Calculated properties

transition state 1 of HF2⁻ cleaving the Si-O bond between Si(CH3)(OH)2 and OSiH3 in an organosilicate low-k dielectric cluster model, in water, 4 further explicit waters, etchant at 1 mol/L, associative path; at this point: Si-F forms
functional: B3LYP-D4/C-PCM
distance between the central Si and the leaving O: 1.682 Å
imaginary frequency (absolute value): 125 cm-1
length of the partially formed Si-F bond: 2.198 Å
bond angle between the attacking and departing groups: 172 degrees

reaction Rh(acac)(cod)* → Rh(cod)* + acac* on Rh(211) precovered with 1.1 acac per nm², 1.78 nm² cell, acac: acetylacetonate, cod: 1,5-cyclooctadiene
functional: harmonic transition-state theory on RPBE//rev-vdW-DF2
remark: the barrier may be far too high, as the path may not begin at the reactant's lowest pose; may be too fast, as any rise to the separated fragments isn't counted; the reactant is unbound in this method, so this means little
decadic logarithm of the forward rate coefficient in s⁻¹ at 200 °C: -1.5
decadic logarithm of the forward rate coefficient in s⁻¹ at 300 °C: 1.3
decadic logarithm of the forward rate coefficient in s⁻¹ at 400 °C: 3.2

interstitial H near the interface of orthorhombic Hf0.5Zr0.5O2(100) on amorphous SiO2, 6.4 Å into the amorphous SiO2 from interface 1, bonded to 1 O at charge +1, bonded to 1 Si at charge -1
functional: TASK
remark: one site in one model; a metastable level in HSE06; the H stays a proton, with its electrons on the stack's own atoms; the same calculation in HSE06 missed its lab check
CTL (+1/0) relative to the o-Hf0.5Zr0.5O2 VBM: 3.84 eV

amorphous SiO2 with 4.1 OH/nm², band of the bend of OH bonded to Si (mixed with the Si-O stretch of OH bonded to Si; O-C stretch of CH3 bonded to O; 2 modes per cell) at the reacting site after the step O-H* + Si(nPr)(OMe)3 → O-Si(nPr)(OMe)2* + MeOH, computational cell 1.5 nm² in area
functional: GGA-PBEsol
remark: such values missed their lab check in r2SCAN+rVV10; one small patch, and a learned potential made the glass; another conformer than in r2SCAN+rVV10; the product may have lower forms
intensity-weighted average harmonic wavenumber: 1059 cm-1